Computed values

Within PBEsol ΔSCF on r2SCAN geometries, a Ti atom (bonded to 1 O at 2.08 Å, 1 C at 2.10 Å and 4 Al at 2.73 to 3.08 Å; bonded to the added O; 1.8 Å into the electrode from the electrode's outer plane) at O on C's site (2.0 Å into the electrode from the electrode's outer plane) in a stack of HfO2 (amorphous) contacted on both sides by Ti3AlC(001) (remark: atoms' shifts narrowly missed their lab check; one small model of the interface; the stack's own moments are left out) is found to have a Ti 2p3/2 XPS peak position in binding energy (EF = 0, calibrated to one measured peak) of 454.74 eV, a Ti 2p core-electron binding energy (CEBE) minus its mean inside the electrode without the defect of 0.12 eV, a Ti 2p ΔBE (initial-state part, ref. mean BE inside the electrode without the defect) of 0.18 eV and a screening contribution to the Ti 2p binding-energy shift, referenced to the average inside the electrode of the defect-free stack of -0.06 eV.
The reaction GaCl3(g) → GaCl2* + Cl* (dissociative adsorption) at the two atoms of one dimer (bare As and bare As) on bare AlAs(001)-c(4×4)β (dimer at the middle position of its block, surface cell of 1.28 nm²) was studied in r2SCAN+rVV10, where its post-reaction bond distance R(Ga-As) of the newly formed bond equals 2.55 Å and its post-reaction bond distance R(Cl-As) of the newly formed bond equals 2.18 Å.
the reaction HCOOH* → HCO* + OH* on Ru(0001) precovered with 1.3 hfac per nm² (1.59 nm² cell, hfac: hexafluoroacetylacetonate) was studied in harmonic transition-state theory on RPBE//rev-vdW-DF2 (remark: any barrier to entering the layer is left out), where its log10(reaction probability per collision from the gas) at 300 °C, site blocking by the layer ignored equals -8.3.
Within RPBE ΔSCF on r2SCAN+rVV10 geometries, a Cl atom (bonded to 3 Cu of the surface; one of 3 alike) of reacted BiCl3 (split into Bi (on Cu) and 3 × Cl (on Cu)) on clean (111) surface of copper (at a coverage of 1.14/nm²) (remark: not checked against measurements; other products may be lower) is found to have a Cl 2p3/2 BE shift (after adding the work function of the surface without adsorbates, reference: Cl attached to Bi in BiCl3 vapor) of -2.30 eV.
Within r2SCAN+rVV10, the band of the antisymmetric C-H stretch of CH2 bonded to C and Ir (one mode per cell) at the reacting site after the step Pt(MeCp)Me3 → C9H15Pt* + H* (Pt(MeCp)Me3 dissociates at a C-H bond of the ring's methyl) on Ir(111) covered by a quarter monolayer of fcc-hollow O in a (2×2) structure (1.0 nm² supercell) (remark: not checked against measurements; the product may have lower forms) is found to have an IIR per cell (E ⊥ surface) of 0.3 km/mol.
Within r2SCAN on r2SCAN+rVV10 geometries, a surface Pt atom (bonded to H and 9 Pt, and to As of the adsorbate; 0.1 Å above the adsorbate-free surface's top heavy atom) beside reacted AsH3 (split into As (on Pt) and 3 × H (on Pt)) on clean (111) surface of platinum (at a coverage of 0.94/nm²) (remark: other products may be lower) is found to have a ground-state q_Bader(Pt) of -0.11 e and a Pt Bader charge (core-hole state, incl. hole charge) of -0.02 e.
A substitutional boron impurity at the oxygen site in B-tantalum pentoxide (8f site, 2-fold Ta coordination, ⟨d⟩ = 1.92 Å) was studied in DD-RSH-CAM (remark: this charge state isn't settled), where its nearest-neighbor B-O distance (charge state +5) equals 1.40 Å, its boron displacement from the lattice site in the +5 charge state equals 2.22 Å, its nearest-neighbor B-O distance (charge state +3) equals 1.35 Å, its boron displacement from the lattice site in the +3 charge state equals 1.65 Å, its nearest-neighbor B-O distance (charge state -1) equals 1.39 Å and its boron displacement from the lattice site in the -1 charge state equals 1.30 Å.
Within r2SCAN, an In atom (with a share of the trapped electrons; neighbours O at 2.18, 2.19, 2.28, 2.31 and 2.52 Å; nearest metal In at 2.91 Å; 1.89 Å from the defect) at an O vacancy with one H 2.5 Å away (charge -1; as H on metal; the missing O was bonded to 2 In, 1 Ga and 1 Zn; the metals nearest to the vacant site are In at 1.8 Å, In at 1.9 Å, In at 2.7 Å, In at 3.3 Å and Ga at 3.6 Å) in non-crystalline In–Ga–Zn oxide with [In]:[Ga]:[Zn] = 5:1:3 (remark: not checked against measurements; a learned potential made the glass; it may ionize in a larger cell; metals trap two of the electrons, and in HSE06 such forms are almost never as stable as charge +1; without the cell's charged background, about 0.2 eV higher per unit of positive charge; with the core hole its sign may differ) is found to have an In 1s binding energy shift in the initial-state approximation, relative to the In mean in the pristine film of 0.28 eV and an initial-state indium 1s core-electron binding energy minus that of the same atom without the defect of 0.49 eV.
Migration of the niobium interstitial in Ti2AlC (P63/mmc, no. 194) was studied in RPBE on r2SCAN geometries (remark: not checked against measurements), where its activation energy for migration within the (001) plane equals 0.44 eV, its highest saddle-point energy along the Nb diffusion path relative to bulk Nb equals 2.58 eV, its energy of the true interstitial relative to the lowest-energy configuration, in which it occupies a host site equals 0.23 eV and its direct interstitial hopping barrier (no intermediate substitutional configuration) equals 0.75 eV.
Migration of the chlorine interstitial in cubic gallium antimonide (path: the lowest for long-range travel, charge -1) was studied in r2SCAN (remark: not checked against measurements), where its migration barrier equals 0.98 eV.
Within HSE06, Sc on Si's site in Si2N2O (Cmc21) (in its lowest form at each charge) (remark: the supercell may bias an open shell's anisotropy; not checked against measurements) is found to have an algebraically smallest eigenvalue of Pij, the elastic dipole tensor, in the 0 charge state (positive if the crystal expands) of 3.4 eV, a P2 (q = 0), elastic dipole tensor eigenvalue with P1 ≤ P2 ≤ P3 (positive for expansion) of 14.9 eV and a largest principal value of the elastic dipole tensor in charge state 0 (positive for lattice expansion) of 17.2 eV.
Within HSE06, the yttrium-yttrium pair (Y_Zr–Y_Zr) in HZO (Pc, no. 7) (polar orthorhombic phase, Hf and Zr in alternate (001) planes, charge -1, spin 1/2, about C1 symmetry, nucleus: Hf with 7 O at 2.09 to 2.25 Å, 2.1 Å from the atom with the most spin) (remark: this charge is never the stable one; the isotropic part lacks core polarization) is found to have a ¹⁷⁷Hf principal hyperfine coupling constant (smallest in magnitude) of -19.0 MHz, a principal component of A(¹⁷⁷Hf) with the second-largest magnitude of -19.4 MHz and a ¹⁷⁷Hf HFC principal value Aii (greatest in magnitude) of -21.2 MHz.
Within DD-PBE0 on HSE06 geometries, the oxygen-aluminum pair (O_N–Al_B) in hexagonal boron nitride (at the measured lattice, charge 0, spin 1/2, about Cs symmetry, nucleus: B with 3 N at 1.44 to 1.45 Å, 2.56 Å from the atom with the most spin, mean of 2 alike) is found to have an isotropic ¹¹B hyperfine coupling constant of -0.63 MHz, a dipolar hyperfine coupling T of ¹¹B (A∥ = a_iso + 2T) of -1.18 MHz, a CQ(¹¹B) of 3.66 MHz and an atomic spin population (Voronoi partitioning) of 0.021 electrons.
An O atom (bonded to 1 In and 3 Zn; 2.80 Å from the defect) at an O vacancy holding one H (charge -1; as H on metal; the missing O was bonded to 3 In and 1 Zn; nearest metals In at 1.7 Å, Zn at 1.7 Å, In at 2.1 Å, In at 2.5 Å and Ga at 3.6 Å) in am-InGaZnO4 was studied in r2SCAN (remark: not checked against measurements; a learned potential made the glass; it may ionize in a larger cell; metals trap two of the electrons, and in HSE06 such forms are almost never as stable as charge +1; without the cell's charged background, about 0.2 eV higher per unit of positive charge; with the core hole its sign may differ), where its O 1s binding energy shift in the initial-state approximation, relative to the O mean in the pristine film equals -0.34 eV and its initial-state oxygen 1s core-electron binding energy minus that of the same atom without the defect equals -0.23 eV.
The reaction SiH3CH3(g) → SiH2CH3* + H* (dissociative adsorption) at the two atoms of one dimer (bare Si and bare Si) on otherwise H-covered 3C-SiC(001)-2×1 (surface cell area 1.52 nm²) was studied in r2SCAN+rVV10 (remark: not checked against measurements), where its ΔE_ads before reaction (negative if bound) equals -0.70 eV and its E(product) − E(separated reactants) equals -3.13 eV.
Within rev-vdW-DF2//r2SCAN+rVV10, the reaction Zn* + 2 F* + SiBr4(g) → ZnFBr(g) + SiFBr3(g) at the added Zn atom (originally bonded to 5 F) on ZnF2(110) with one added ZnF2 unit (1.65 nm² cell) (remark: r2SCAN+rVV10 missed its lab check on which materials etch) is found to have a ΔE_overall per atom removed of 0.53 eV.